DFT results

1. a free-standing (111) film of 8 cation layers cut from monoclinic (P21/c) HfO2, with 4 H2O taken up on each face per 49 Å² cell: one-shot HSE06 on r²SCAN+rVV10 orbitals and geometries (remark: not checked against measurements; sensitive to the arrangement of H) change in ionization potential relative to the bare film (from the bulk VBM, averaged over both surfaces) -1.08 eV
2. free-standing β-Ga2O3 (-201) slab (C2/m phase) with 6 cation layers, indexed on a 12.2 × 3.0 × 5.8 Å cell, 2×1 cell, with 2 H2O taken up on each face per 45 Å² cell: one-shot HSE06 on r²SCAN+rVV10 orbitals and geometries (remark: not checked against measurements; sensitive to the arrangement of H) change in ionization potential relative to the bare film (from the bulk VBM, averaged over both surfaces) -0.32 eV
3. unsupported (01-12) slab of corundum-type α-Al2O3 (space group R-3c) containing 8 cation layers, indexed on a 4.8 × 4.8 × 13.0 Å cell, with 1 × (O replaced by NH) on each face per 24 Å² cell: one-shot HSE06 on r²SCAN+rVV10 orbitals and geometries (remark: not checked against measurements; sensitive to the arrangement of H) change in ionization potential relative to the bare film (from the bulk VBM, averaged over both surfaces) -0.34 eV
4. unsupported w-AlN(11-20) film (P6_3mc, 10 cation layers), with 4 H2O taken up on each face per 27 Å² cell: one-shot HSE06 on r²SCAN+rVV10 orbitals and geometries (remark: not checked against measurements; some molecules are loosely bound and turn easily; sensitive to the arrangement of H) change in ionization potential relative to the bare film (from the bulk VBM, averaged over both surfaces) 0.92 eV
5. vacuum-separated Hf0.5Zr0.5O2 (010) slab containing 6 cation planes and constructed from the non-centrosymmetric orthorhombic structure (space group Pca2_1), polar axis c, Hf and Zr in alternate planes, with 2 HF taken up on each face per 27 Å² cell: one-shot HSE06 on r²SCAN+rVV10 orbitals and geometries (remark: not checked against measurements; sensitive to the arrangement of H) change in ionization potential relative to the bare film (from the bulk VBM, averaged over both surfaces) 0.20 eV
6. a free-standing (111) film of 5 cation layers cut from cubic (fluorite, Fm-3m) CeO2, with 3 H2O taken up on each face per 51 Å² cell: one-shot HSE06 on r²SCAN+rVV10 orbitals and geometries (remark: not checked against measurements; sensitive to the arrangement of H) change in ionization potential relative to the bare film (from the bulk VBM, averaged over both surfaces) -0.26 eV
7. vacuum-separated ZrO2 (111) slab containing 5 cation planes and constructed from the non-centrosymmetric orthorhombic structure (space group Pca2_1), polar axis c, with 1 × (O replaced by 2 F) on each face per 46 Å² cell: one-shot HSE06 on r²SCAN+rVV10 orbitals and geometries (remark: not checked against measurements; it may have no barrier to the lower form; only metastable) change in ionization potential relative to the bare film (from the bulk VBM, averaged over both surfaces) 0.69 eV
8. a free-standing (001) film of 6 cation layers cut from brookite (Pbca) TiO2, indexed on a 9.2 × 5.4 × 5.1 Å cell, with 3 H2O taken up on each face per 50 Å² cell: one-shot HSE06 on r²SCAN+rVV10 orbitals and geometries (remark: not checked against measurements; sensitive to the arrangement of H) change in ionization potential relative to the bare film (from the bulk VBM, averaged over both surfaces) -0.56 eV
9. free-standing (01-11) film of 6 cation layers cut from hexagonal (P-3m1) La2O3, indexed on a 3.9 × 3.9 × 6.1 Å cell, 2×1 cell, with 1 NH3 taken up on each face per 55 Å² cell: one-shot HSE06 on r²SCAN+rVV10 orbitals and geometries (remark: not checked against measurements; sensitive to the arrangement of H) change in ionization potential relative to the bare film (from the bulk VBM, averaged over both surfaces) -0.08 eV